Simulation summary

| Compound | Space group | System | Functional | Remark | Total magnetic moment per atom [Bohr magnetons per atom] |
|---|---|---|---|---|---|
| Na2Mn2PAs | P4mm | spins ferromagnetic | r2SCAN | - | 0.76 |
| La1 O3 V1 | Pm-3m | - | SCAN | doubtful | 0.40 |